Simulation summary

* NiAs-type IrSn in P63/mmc, (11-20) surface, 8.1 Å film: GGA-PBEsol E_vac − EF 4.7 eV
* NaLiTa2O6 in R3: GGA-PBEsol (remark: doubtful) electron effective mass 0.84 m_e
* orthorhombic WMo (1 0 0) surface in Cmmm, 9.5 Å thin film: vdW-DF-cx (remark: doubtful: it includes the strain energy of another functional's geometry) surface energy σ 4.2 J m⁻²
* SnCuO2 in P4mm, sheet, 2 layers: PBE+D3(BJ) E_vac − EF 5.1 eV
* tetragonal ZrSnO4 in I41/a: r²SCAN+D3(BJ) theoretical energy gap 4.0 eV
* rutile-type SiO2 (1 0 0) surface, 18.9 Å thin film: AM05 ionisation energy 8.4 eV [measured: SiO2 (amorphous): ionisation energy = 9.4 eV]
* Ga4As3P in P-43m: LAK V/N 23 Å³ per atom
* NiNbO4 in P2/c, (001) surface, 9.9 Å film: optB88-vdW ionisation energy 7.2 eV
* hexagonal Mn3Ir in P63/mmc, neutral manganese-on-iridium antisite (Mn_Ir), 24-atom supercell: DFT-LDA (remark: doubtful: the run may have ended in a false, metastable or unconverged electronic or spin state) density of electronic states g(E) within roughly 0.4 eV on either side of the Fermi level 1.100 states/eV per atom, M_tot per cell 0.000 μ_B, maximum site-projected spin moment 0.000 μ_B
* monoclinic In3GaSe4 in P21/m: PBE+D3(BJ) theoretical lowest direct band-gap energy E_dir 0.389 eV
* Cu2O in Pn-3m, (111) surface, 7.3 Å film: r2SCAN meta-GGA surface energy σ 1.0 J m⁻²
* MnP-type PtSi (0 1 0) surface, 3.6 Å thin film: GGA-PBE E_vac − EF 5.0 eV [measured: PtSi (Pnma): work function = 5.4 eV (approximate mid-value of reported values)]